First-principles data

DFT-r2SCAN predicts that Na6CdCl8 in Fm-3m has a calculated Eg of 4.87 eV.
DFT-HSE06 predicts that Ra2BiI in Amm2 has a calculated Eg of 0.00 eV.